First-principles data

| Compound | Space group | System | Theory | Work function [eV] | experimental value |
|---|---|---|---|---|---|
| Sr₂Pd₃Ge | R-3m, no. 166 | (01-12) surface plane, terminated by half a plane of PdGe over Sr | r²SCAN | 2.97 | - |
| AlZr₃N₂ | P6₃/mmc, no. 194 | (0001) surface plane, terminated by Al over Zr | r²SCAN | 4.05 | - |
| K₂Hg₇ | P-3m1, no. 164 | (0001) surface plane, terminated by half a plane of Hg over K | r²SCAN | 2.88 | - |
| L21 Zr₂TiAl | - | (111) surface plane, terminated by Ti over Zr | r²SCAN | 3.61 | - |
| Li9Al4Sn5 | P-3m1 | (0001) surface, ending in Li over Sn | r²SCAN | 2.93 | - |
| β-tantalum | P-42₁m, no. 113 | (001) surface plane, terminated by half a plane of Ta over 11 Ta | r²SCAN | 3.92 | Ta (Im-3m): work function = 4.15 eV (single crystal, (001) face) |
| Sc2Rh2Ga3 | C2/m | (001) surface, ending in Ga over Sc | r²SCAN | 4.15 | - |
| Rh₅Ga₂As | Pbam, no. 55 | (010) surface plane, terminated by Rh over Ga | r²SCAN | 4.74 | - |